compound  space group  case  functional  remark  lowest plasmon excitation energy (polarization-averaged or polarized along the best-conducting direction) [eV]
CaY2Sn2  No. 127  wavelength: 300, thickness: 10  PBE, for the best-conducting or the mean polarisation  -  12.50
LiMgHgCd  No. 216  -  r²SCAN, for the best-conducting or the mean polarisation  above a zero of ε1 at 1.55 eV that is too damped to count  9.14
BaPtSb2  No. 63  -  r²SCAN+rVV10, for the best-conducting or the mean polarisation  above a zero of ε1 at 4.29 eV that is too damped to count  11.54
Li5Hg3  No. 193  wavelength: 633, thickness: 10  PBEsol, for the best-conducting or the mean polarisation  -  6.62